Q: What does PBE+D3(BJ) give for ZrCl4 in P2/c (+2.4% axial strain along [100] at fixed cross-section)?
A: The mean distance to the nearest neighbour is 2.397 Å, the shortest distance from Zr to its first shell of neighbours is 2.327 Å and the longest distance from Zr to its first shell of neighbours is 2.679 Å.

Q: What does PBE+D3(BJ) give for orthorhombic SiS2 in Ibam (+2.4% biaxial strain in the (001) plane, other dimensions held)?
A: The mean distance to the nearest neighbour is 2.143 Å, the shortest distance from Si to its first shell of neighbours is 2.143 Å and the longest distance from Si to its first shell of neighbours is 2.143 Å.

Q: What does rev-vdW-DF2 give for PbGeSSe in Pmn2_1 (using the SnGeSSe cell parameters)?
A: The mean distance to the nearest neighbour is 2.659 Å and the mean distance from the Pb site to its 3 nearest neighbours is 2.796 Å.

Task: estimate the GGA-PBEsol result for a 2D slab of SnS2 (uniaxially strained by +2% along a shortest lattice vector).
Answer: mean distance to the nearest neighbour 2.556 Å, height between the outermost atoms 2.929 Å, shortest distance from Sn to its first shell of neighbours 2.556 Å, longest distance from Sn to its first shell of neighbours 2.585 Å and transverse strain in the plane -0.489 %

Task: estimate the GGA-PBE result for MgLu2O4 in I4/mmm (remark: doubtful).
Answer: mean distance to the nearest neighbour 1.995 Å

Q: What does r²SCAN give for fluorite-type SnO2 in Fm-3m (remark: doubtful)?
A: The mean distance to the nearest neighbour is 2.199 Å, the lattice constant a is 5.077 Å and the mean distance from the Sn site to its 8 nearest neighbours is 2.199 Å.

Q: What does GGA-PBEsol give for tetragonal BaTiO3 in P4mm (on the lattice of PbTiO3)?
A: The mean distance to the nearest neighbour is 2.059 Å and the mean distance from the Ba site to its 8 nearest neighbours is 2.757 Å.

Q: What does GGA-PBE give for Li8VO6 in R-3 (+2% equibiaxial strain in (0001), other strain components zero)?
A: The mean distance to the nearest neighbour is 1.953 Å, the shortest distance from Li to its first shell of neighbours is 1.917 Å and the longest distance from Li to its first shell of neighbours is 2.526 Å.

Q: What does GGA-PBEsol give for RbCuH2O2 in C2 (on the lattice of KCuH2O2)?
A: The mean distance to the nearest neighbour is 1.391 Å and the mean distance from the Rb site to its 12 nearest neighbours is 2.891 Å.

Q: What does GGA-PBEsol give for CdO in F-43m (+1.5% equibiaxial strain in (001), other strain components zero)?
A: The mean distance to the nearest neighbour is 2.219 Å, the shortest distance from O to its first shell of neighbours is 2.219 Å and the longest distance from O to its first shell of neighbours is 2.219 Å.

Q: What does GGA-PBEsol give for InC in Fm-3m (using the InN cell parameters)?
A: The mean distance to the nearest neighbour is 2.320 Å and the mean distance from the C site to its 6 nearest neighbours is 2.320 Å.

Task: estimate the GGA-PBEsol result for NaAuO in Cmme (using the InAuO cell parameters).
Answer: mean distance to the nearest neighbour 2.115 Å and mean distance from the Na site to its 2 nearest neighbours 2.334 Å

Task: estimate the GGA-PBE result for a sheet of Zr2VSe6.
Answer: mean distance to the nearest neighbour 2.611 Å, height between the outermost atoms 3.264 Å, lattice constant a 3.668 Å, lattice constant b 18.99 Å and mean distance from the Zr site to its 6 nearest neighbours 2.685 Å

Task: estimate the rev-vdW-DF2 result for ScB3N4 in P-6m2 (using the AlB3N4 cell parameters).
Answer: mean distance to the nearest neighbour 1.565 Å and mean distance from the Sc site to its 3 nearest neighbours 1.565 Å

Q: What does GGA-PBE give for beta-Sn3N4 (+2% equibiaxial strain in (11-20), other strain components zero)?
A: The mean distance to the nearest neighbour is 2.075 Å, the shortest distance from Sn to its first shell of neighbours is 2.068 Å and the longest distance from Sn to its first shell of neighbours is 2.097 Å.

Q: What does GGA-PBE give for ordered Cd0.5Hg0.5S in R3m (+1% axial strain along [11-20] at fixed cross-section)?
A: The mean distance to the nearest neighbour is 2.583 Å, the shortest distance from Cd to its first shell of neighbours is 2.577 Å and the longest distance from Cd to its first shell of neighbours is 2.581 Å.

Q: What does r²SCAN give for In2GaAs3 in Imm2 (on the lattice of In2GaSb3)?
A: The mean distance to the nearest neighbour is 2.711 Å and the mean distance from the As site to its 4 nearest neighbours is 2.780 Å.

Task: estimate the GGA-PBE result for ordered In0.5Ga1.5O3 in Cm (+3.6% equibiaxial strain in (100), other strain components zero).
Answer: mean distance to the nearest neighbour 1.958 Å, shortest distance from O to its first shell of neighbours 1.890 Å and longest distance from O to its first shell of neighbours 2.315 Å

Task: estimate the GGA-PBEsol result for alpha-quartz SiO2 (+2.25% axial strain along [0001] at fixed cross-section).
Answer: mean distance to the nearest neighbour 1.621 Å, shortest distance from Si to its first shell of neighbours 1.621 Å and longest distance from Si to its first shell of neighbours 1.625 Å

Q: What does GGA-PBEsol give for Mg2Zn3O5 in R3m (-3% biaxial strain in the (10-10) plane, other dimensions held)?
A: The mean distance to the nearest neighbour is 1.931 Å, the shortest distance from O to its first shell of neighbours is 1.924 Å and the longest distance from O to its first shell of neighbours is 1.947 Å.

Task: estimate the GGA-PBE result for CdSiN2 in P3m1 (using the ZnSiN2 cell parameters).
Answer: mean distance to the nearest neighbour 1.771 Å and mean distance from the Cd site to its 4 nearest neighbours 2.072 Å

Task: estimate the GGA-PBEsol result for ordered GaP0.5As0.5 in P3m1 (+2.4% equibiaxial strain in (0001), other strain components zero).
Answer: mean distance to the nearest neighbour 2.413 Å, shortest distance from Ga to its first shell of neighbours 2.383 Å and longest distance from Ga to its first shell of neighbours 2.475 Å

Q: What does GGA-PBEsol give for SrCaTa2O6 in I-42m (+3% biaxial strain in the (110) plane, other dimensions held)?
A: The mean distance to the nearest neighbour is 2.154 Å, the shortest distance from Ta to its first shell of neighbours is 2.005 Å and the longest distance from Ta to its first shell of neighbours is 2.072 Å.

Q: What does PBE+D3(BJ) give for In2PI in R3m (using the In2PBr cell parameters)?
A: The mean distance to the nearest neighbour is 2.756 Å and the mean distance from the I site to its 3 nearest neighbours is 3.056 Å.

Task: estimate the GGA-PBEsol result for RbP3C5 in Amm2 (on the lattice of RbB3C5).
Answer: mean distance to the nearest neighbour 1.588 Å and mean distance from the P site to its 3 nearest neighbours 1.711 Å

Task: estimate the GGA-PBEsol result for Sr3V2O8 in R-3m (+2.4% axial strain along [0001] at fixed cross-section).
Answer: mean distance to the nearest neighbour 1.898 Å, shortest distance from V to its first shell of neighbours 1.705 Å and longest distance from V to its first shell of neighbours 1.719 Å

Q: What does GGA-PBE give for ordered AlP0.2As0.4Sb0.4 in Imm2 (using the Ga5PAs2Sb2 cell parameters)?
A: The mean distance to the nearest neighbour is 2.489 Å and the mean distance from the Al site to its 4 nearest neighbours is 2.553 Å.

Task: estimate the GGA-PBEsol result for TiCrC2 in R-3m (+1.5% equibiaxial strain in (0001), other strain components zero).
Answer: mean distance to the nearest neighbour 2.078 Å, shortest distance from Ti to its first shell of neighbours 2.134 Å and longest distance from Ti to its first shell of neighbours 2.134 Å

Q: What does GGA-PBE give for AgCuHgI4 in P222 (+2.4% equibiaxial strain in (100), other strain components zero)?
A: The mean distance to the nearest neighbour is 2.721 Å, the shortest distance from Cu to its first shell of neighbours is 2.650 Å and the longest distance from Cu to its first shell of neighbours is 2.650 Å.

Task: estimate the GGA-PBEsol result for monoclinic InGaO3 (-1.5% axial strain along [010] at fixed cross-section).
Answer: mean distance to the nearest neighbour 1.896 Å, shortest distance from Ga to its first shell of neighbours 1.825 Å and longest distance from Ga to its first shell of neighbours 1.867 Å

Q: What does GGA-PBEsol give for ordered Cd0.375Hg0.375Zn0.25Se in Cmm2 (+2.4% equibiaxial strain in (001), other strain components zero)?
A: The mean distance to the nearest neighbour is 2.568 Å, the shortest distance from Zn to its first shell of neighbours is 2.500 Å and the longest distance from Zn to its first shell of neighbours is 2.503 Å.

Q: What does GGA-PBEsol give for Ga3PAs2 in P3m1 (+3.38% shear strain between [1-100] and [0001])?
A: The mean distance to the nearest neighbour is 2.393 Å, the shortest distance from Ga to its first shell of neighbours is 2.355 Å and the longest distance from Ga to its first shell of neighbours is 2.450 Å.